First-principles data

Within r2SCAN, Si: the Si(001) surface with 1 As, 2 B and 2 H added, structure 3eef50 is found to have an E − E_start of -4.36 eV.